Simulation summary

With hybrid DFT (HSE06), we obtain for orthorhombic ZrTeF2 (space group Pmmn) (at the lattice parameters of ThTeF2) a computed direct gap E_g,dir of 0.761 eV and an optical transition energy (median) of 3.072 eV.
Calculations on rhombohedral HgCsN3O6 (space group R3) (-1.5% equibiaxial strain in (0001)) with DFT (PBEsol) yield a computed direct gap E_g,dir of 2.034 eV.
With HSE03, we obtain for monoclinic GaAgOS (space group P21/c) a computed direct gap E_g,dir of 1.616 eV and an optical transition energy (median) of 6.561 eV.
With EV93, we obtain for tetragonal Zn2HgCdS4 (space group I-42m) (+1% [001] uniaxial strain) a computed direct gap E_g,dir of 1.587 eV.